Computed values

## fluorite-type PtAl2 in Fm-3m, +2% biaxial strain in the (001) plane
MACE-MPA-0 (machine-learned potential) results
remark: without LO-TO splitting
highest Γ-point phonon frequency: 295 cm-1

## ScZnInO$_4$ in R3m, rhombohedral
SevenNet-l3i5+D3(BJ) (machine-learned potential) results
remark: without LO-TO splitting
highest Γ-point phonon frequency: 602 cm-1

## Zr$_5$HfN$_6$ in Pmmm, orthorhombic
PET-OMat-S (machine-learned potential) results
remark: without LO-TO splitting
highest Γ-point phonon frequency: 498 cm-1

## Al$_3$BN$_4$ in P-43m, cubic, +3.6% equibiaxial strain in (001), other strain components zero
PBEsol results
remark: without LO-TO splitting
highest Γ-point phonon frequency: 714 cm-1

## ordered Hf$_{0.5}$Ti$_{0.5}$VO$_4$ in Cm, monoclinic
PET-OMat-S (machine-learned potential) results
remark: without LO-TO splitting
highest Γ-point phonon frequency: 798 cm-1

## cubic Ca₃AsBr₃ in Pm3̄m, at the lattice parameters of Ca₃AsCl₃
PBEsol results
remark: without LO-TO splitting
highest Γ-point phonon frequency: 238 cm-1

## ordered HgS$_{0.5}$Se$_{0.5}$ in P-4m2, tetragonal, +1% equibiaxial strain in (001), other strain components zero
PBE results
remark: without LO-TO splitting
highest Γ-point phonon frequency: 201 cm-1

## 1T-titanium(IV) selenide, biaxial ε$_∥$ = -2.4%, (0001) plane
LDA results
remark: without LO-TO splitting
highest Γ-point phonon frequency: 327 cm-1